According to RPBE//rev-vdW-DF2, IrCl3 adsorbed on Si-terminated IrSi(011) (axes b < a < c) precovered with 12.7 H per nm² (1.57 nm² cell) (remark: the same calculation in rev-vdW-DF2 missed its lab check on clean surfaces; it may split as it lands; a bond is so stretched that an adsorbate may be little more than its pieces; an adsorbed state may be short-lived) has a shift in adsorption energy vs. the clean surface (positive if weaker) of 0.77 eV. At the ωB97M-V/SMD//B3LYP-D4 level, the intermediate in the aqueous cleavage of the Ge-Si bond of Ge(OH)F2-SiH3 (a cluster model of SiGe) by HF (3 further explicit waters, etchant at 1 mol/L, associative path; at this point: adduct) shows a WBI(Ge–Si_leaving) of 0.91, a net atomic charge of the germanium centre from intrinsic atomic orbitals of 1.42 e and an IAO partial charge of the leaving silicon atom of 0.44 e. According to r2SCAN, an H atom (of a hydroxyl; nearest O at 0.985 and 1.94 Å; its O has Zn at 2.03 Å (which has 4 O), Zn at 2.04 Å (4 O), Zn at 2.14 Å (4 O)) at interstitial H (charge -1; as a hydroxyl; nearest metals Zn at 2.5 Å, Zn at 2.5 Å, Zn at 2.5 Å, Zn at 2.8 Å and Ga at 3.2 Å) in amorphous 1:1:4 indium-gallium-zinc oxide (remark: such values missed their lab check, which had only other elements; a learned potential made the glass; it may ionize in a larger cell; metals trap two of the electrons, and in HSE06 such forms are almost never as stable as charge +1) has a ²H quadrupole coupling constant C_Q of 0.237 MHz and a η$_Q$ of 0.02. At the harmonic transition-state theory on rev-vdW-DF2 level, the step in which adsorbed TiCl$_4$ and adsorbed SiCl$_3$ react to give adsorbed TiCl$_3$ and adsorbed SiCl$_4$ on Si/Ti-terminated Ti$_5$Si$_3$(0001) (remark: this method missed its lab check on barriers; the program warned about an electronic state; a much lower path may exist; only an estimate, as no saddle converged; further bonds break past the saddle) shows a log10(k$_f$/s⁻¹) at 200 °C, per site at unit coverages of -5.6, a log10(k$_f$/s⁻¹) at 300 °C, per site at unit coverages of -2.2, a log10(k$_f$/s⁻¹) at 400 °C, per site at unit coverages of 0.1 and a log₁₀(k_−1/s⁻¹), reverse step, per site with θ = 1 for each reacting adsorbate, T = 300 °C of -1.4.